DFT results

Task: estimate the r²SCAN result for Ca₂PF (No. 59).
Answer: rms displacement of F along the a axis at 298 K 0.110 angstrom, root mean square displacement (RMSD) of F along the crystallographic b axis at 298 K 0.092 angstrom and r.m.s. amplitude of thermal vibration of F along the c-axis at T = 298 K 0.112 angstrom

Task: estimate the r²SCAN result for Zn₂TaN₃ (No. 36).
Answer: pressure coefficient of the highest-frequency mode 2.8 cm-1/GPa, Grüneisen parameter of the highest-frequency mode 0.52, minimum mode Grüneisen parameter for frequencies at or above 50 cm-1 -0.7 and modulus of volume elasticity 157 GPa

Q: What does r²SCAN+SOC give for MgCdSi₂P₄ (No. 82)?
A: The σ_a/τ (undoped, 900 K) is 0.00019 ×10¹⁸ per Ω m s and the intrinsic c-axis conductivity per unit relaxation time (σ_c/τ) at T = 900 K is 0.00015 ×10¹⁸ per Ω m s.

Q: What does r²SCAN+U and HSE06 give for YMnAlO5 (Pbam)?
A: The static k value is 12.